Simulation summary

formula  symmetry  theory  electron mean free path λ at 300 K (r2SCAN) [nm]
Pd2RhScH2  #139  phonons alone in r2SCAN, at 300 K  16.7
VTi3C4  #221  phonons alone in r2SCAN, at 300 K  5.3
BePt3Li3B  #174  phonons alone in r2SCAN, at 300 K  9.1
Zn2PtPd  #123  phonons alone in r2SCAN, at 300 K  34.8
Cu6Ca2NaGe6  #139  phonons alone in r2SCAN, at 300 K  9.4
Sn2PbLi3  #123  phonons alone in r2SCAN, at 300 K  8.6
ZnThSi  #194  phonons alone in r2SCAN, at 300 K  19.1
GaZnPt4Si  #123  phonons alone in r2SCAN, at 300 K  27.0
ScHoB4  #191  phonons alone in r2SCAN, at 300 K  10.6
RhLi2Si  #216  phonons alone in r2SCAN, at 300 K  7.7
tantalum phosphide (TaP)  #187  phonons alone in r2SCAN, at 300 K  26.7
CaCo2B2  I4/mmm  phonons alone in r2SCAN, at 300 K  21.8
ZnPt4MgLi2  #123  phonons alone in r2SCAN, at 300 K  32.4
LiPdH2  R-3m  phonons alone in r2SCAN, at 300 K  59.9
AuThSi  #187  phonons alone in r2SCAN, at 300 K  1.9
PdRhMg2  #225  phonons alone in r2SCAN, at 300 K  39.5
BePt3Li2  #164  phonons alone in r2SCAN, at 300 K  15.1
AlIr2Sc  #225  phonons alone in r2SCAN, at 300 K  152.3
Nb3NaB8  #191  phonons alone in r2SCAN, at 300 K  13.6
SnTi2B2  #187  phonons alone in r2SCAN, at 300 K  17.5
Be5Pd2Y  #187  phonons alone in r2SCAN, at 300 K  6.2
ThLaP2  #166  phonons alone in r2SCAN, at 300 K  11.1
ZrNi2Al5  I4/mmm  phonons alone in r2SCAN, at 300 K  13.7
IrCaAs  #198  phonons alone in r2SCAN, at 300 K  8.6